Calculations on orthorhombic In₂CuAg₅ (Pmm2, no. 25) with PET-MAD-S 1.6 (machine-learned potential) yield a heat of formation of -0.01 eV atom⁻¹.

With r2SCAN+rVV10, we obtain for trigonal GeBiSb₃Te₇ (P3m1, no. 156) (remark: doubtful: it includes the strain energy of another functional's geometry) a heat of formation of -0.14 eV atom⁻¹.

With PET-MAD-S 1.6 (machine-learned potential), we obtain for α′-aluminum hydride a heat of formation of -0.02 eV atom⁻¹. As measured, AlH3 (R-3c) has a formation enthalpy of -0.0293 eV/atom (298 K).

With DFT (PBE), we obtain for monoclinic Ir₂Pt₂GeSi₃ (Pm, no. 6) (remark: doubtful: it includes the strain energy of another functional's geometry) a heat of formation of -0.62 eV atom⁻¹.

Calculations on orthorhombic lithium sulfate (Li₂SO₄) (Cmcm, no. 63) with DFT (PBE) (remark: doubtful: it includes the strain energy of another functional's geometry) yield a heat of formation of -1.86 eV atom⁻¹. When Li2SO4 (P21/c) is measured, the formation enthalpy is -1434.4 kJ/mol (298 K).

With PET-MAD-S 1.6+D3(BJ) (machine-learned potential), we obtain for monoclinic InSc₂YN₄ (P2/m, no. 10) a heat of formation of -1.65 eV atom⁻¹.

Calculations on tetragonal HfSnO₂S (P4/mmm, no. 123) with DFT (PBE) (remark: doubtful: it includes the strain energy of another functional's geometry) yield a heat of formation of -1.97 eV atom⁻¹.

Calculations on Nd6MnSi2S14 (P3) with DFT (PBE) yield a heat of formation of -1.92 eV atom⁻¹.

Calculations on rock-salt zinc sulfide with PET-MAD-S 1.6+D3(BJ) (machine-learned potential) yield a heat of formation of -0.78 eV atom⁻¹. Experimentally, ZnS (zinc blende, F-43m) has a formation enthalpy of -49.2 kcal/mol (298 K).

With r2SCAN meta-GGA, we obtain for CaPt (P213) a heat of formation of -0.75 eV atom⁻¹.

With DFT (PBEsol), we obtain for monoclinic GaAl₂Sc₃N₆ (C2/m, no. 12) a heat of formation of -1.37 eV atom⁻¹.

Calculations on anti-Ruddlesden-Popper Sr4P2O (I4/mmm) with DFT (PBE) yield a heat of formation of -1.55 eV atom⁻¹.